Simulation summary

Compound; Symmetry; System; Functional; Remark; Result
δ-LiV2O5; Cmcm; -; DFT-LDA; -; D(E) averaged from about 0.4 eV below to about 0.4 eV above EF 0.253 states/eV per atom
tetragonal YScInN3; I4mm; -; GGA-PBEsol; -; hole conductivity effective mass (directional harmonic mean) 0.378 m0
rhombohedral SrCaO2; R-3m; at 6 GPa; GGA-PBE; without LO-TO splitting; ω_max(Γ) 464 cm-1
SrMgGe; F-43m; on the lattice of CaMgGe; SevenNet-l3i5 (machine-learned potential); -; B0 69 GPa